Calculated properties

hybrid DFT (HSE06) predicts that the Li_{Zn}-H_{i} complex in ZnGaInO4 (#10) (Ga and Zn ordered in rows, charge +1, spin 1/2, about C1 symmetry, nucleus: H with 1 O at 0.99 Å and 1 Li at 1.82 Å, part of the defect, 3.1 Å from the atom with the most spin) has a principal ¹H hyperfine value (smallest in size) of -1.31 MHz, a principal ¹H hyperfine value (middle in size) of -2.65 MHz and a principal ¹H hyperfine value (largest in size) of 3.98 MHz.

hybrid DFT (HSE06) gives the Ti_{Si}-H_{i} complex in β-Si3N4 (#176) (charge -2, spin 1/2, about Cs symmetry, nucleus: H with 2 Si at 1.75 Å and 1 Ti at 1.78 Å, part of the defect, 1.78 Å from the atom with the most spin) a principal ¹H hyperfine value (smallest in size) of 6.42 MHz, a principal ¹H hyperfine value (middle in size) of -25.3 MHz and a principal ¹H hyperfine value (largest in size) of -28.3 MHz.

hybrid DFT (HSE06) gives a vacancy of Zn next to interstitial H in wurtzite ZnO (P63mc) (charge +1, spin 1, about Cs symmetry, nucleus: H with 1 O at 0.98 Å, part of the defect, 2.81 Å from the atom with the most spin) a principal ¹H hyperfine value (smallest in size) of 0.46 MHz, a principal ¹H hyperfine value (middle in size) of 2.64 MHz and a principal ¹H hyperfine value (largest in size) of -2.81 MHz.

hybrid DFT (HSE06) predicts that the H_{i}-H_{i} complex in sinoite (Si2N2O) (charge +1, spin 1/2, about C1 symmetry, nucleus: H with 1 H at 1.52 Å, part of the defect and with the most spin) (remark: this charge is never the stable one) has a principal ¹H hyperfine value (smallest in size) of 1355 MHz, a principal ¹H hyperfine value (middle in size) of 1358 MHz and a principal ¹H hyperfine value (largest in size) of 1368 MHz.

hybrid DFT (HSE06) predicts that the Ti_{Hf}-H_{i} complex in m-HfO2 (charge 0, spin 1/2, about C1 symmetry, nucleus: H with 1 O at 0.99 Å and 1 Ti at 2.20 Å, part of the defect, 2.2 Å from the atom with the most spin) has a principal ¹H hyperfine value (smallest in size) of -1.82 MHz, a principal ¹H hyperfine value (middle in size) of -2.55 MHz and a principal ¹H hyperfine value (largest in size) of 20.3 MHz.

hybrid DFT (HSE06) predicts that the C_{i}-H_{i} complex in 4H-SiC (#186) (4H polytype, charge 0, spin 1/2, about Cs symmetry, nucleus: H with 1 C at 1.09 Å, part of the defect, 2.04 Å from the atom with the most spin) has a principal ¹H hyperfine value (smallest in size) of 0.94 MHz, a principal ¹H hyperfine value (middle in size) of -8.24 MHz and a principal ¹H hyperfine value (largest in size) of -11.4 MHz.

hybrid DFT (HSE06) gives the C_{i}-H_{i} complex in diamond cubic Si (#227) (charge 0, spin 1/2, about C1 symmetry, nucleus: H with 1 C at 1.10 Å, part of the defect, 2.33 Å from the atom with the most spin) a principal ¹H hyperfine value (smallest in size) of 1.45 MHz, a principal ¹H hyperfine value (middle in size) of -2.29 MHz and a principal ¹H hyperfine value (largest in size) of -2.88 MHz.

hybrid DFT (HSE06) predicts that the H_{i}-H_{i} complex in rutile TiO2 (#136) (charge +1, spin 1/2, about C1 symmetry, nucleus: H with 1 O at 0.98 Å, part of the defect, 6.18 Å from the atom with the most spin) (remark: this charge is never the stable one) has a principal ¹H hyperfine value (smallest in size) of -0.18 MHz, a principal ¹H hyperfine value (middle in size) of -0.40 MHz and a principal ¹H hyperfine value (largest in size) of 0.59 MHz.